First-principles data

Calculations on Ge₃Nb₃Ta₂Ti (R3, no. 146) with hybrid DFT (HSE06) (remark: doubtful: the cell and its end members may not have kept one structure) yield an energy of mixing from TiNb5Ge3 and TiTa5Ge3 in the R3 structure of -2.055 meV/atom.